{"compound": "P-3m1 Ta2C(0001) on C2/m Ni3Sn4(100)", "method": "r²SCAN+rVV10", "interface separation energy [J/m^2]": 3.48, "CPD [eV]": 0.56}